DFT results

Crystal; Symmetry; Method; Net moment [μB/atom]
WFeO4; P-1; r2SCAN+U; 0.00
ZnCu2SiSe2S2; Pmn2_1; r2SCAN; 0.00